Computed values

* C4H5N3O5 in P-1, (001)-plane biaxial strain: -3.6%: r2SCAN+D4 (remark: doubtful) hole effective mass mh* harmonically averaged over directions 5.109 m_0
* GaAl3As4 in P-43m: SevenNet-0 (machine-learned potential) average volume per atom 23.6 A^3/atom
* NbMnSr2O6 in Fm-3m: r2SCAN+SOC near-Fermi-level density of states (DOS, window half-width ≈ 0.2 eV) 0.168 states/eV per atom, max. atomic spin moment ms 3.696 Bohr magnetons, maximum magnitude of the site-projected orbital moment 0.013 Bohr magnetons
* Sc2BC2 in I4/mmm, (001)-plane biaxial strain: +1.5%: LDA softest optical mode frequency at q = 0 (negative if unstable) 210.8 cm⁻¹
* LuYN2 in P-3m1: optB88-vdW average volume per atom 14.0 A^3/atom
* Ta3Pd2 in I4/mmm, +1.5% biaxial strain in the (100) plane: PET-OMAD-S (machine-learned potential) average volume per atom 16.6 A^3/atom
* Pt2Ni3Ru in P3m1: BLYP (remark: doubtful: it includes the strain energy of another functional's geometry) enthalpy of formation 0.15 eV/atom
* GaAlAg2Se4 in I-4: PET-OMAD-S (machine-learned potential) (remark: without LO-TO splitting) highest phonon wavenumber at q = 0 (without LO–TO splitting) 338 cm⁻¹
* ZnBeTe2 in Pna2_1: TASK (remark: doubtful) electron effective mass m* 0.50 m_0
* Ga3Co4Mn in Pmmm, (100) biaxial strain, ε∥ = +2.4%, ε⊥ = 0: r2SCAN (remark: doubtful) near-Fermi-level density of states (DOS, window half-width ≈ 0.2 eV) 0.415 states/eV per atom, spin polarization near the Fermi level 44.64 %, max. atomic spin moment ms 3.405 Bohr magnetons
* FeScO3 in P4mm: rSCAN magnetic moment 0.00 Bohr magnetons per atom
* Mn5WTi4 in P4/mmm: PET-OMat-S (machine-learned potential) C44 51.61 GPa, Voigt-Reuss-Hill Poisson ratio ν_VRH 0.323, longitudinal sound velocity vl (polycrystalline) 5.826 km s⁻¹, transverse acoustic velocity vT in polycrystalline form 2.979 km s⁻¹, θD from the mean sound velocity 419.2 K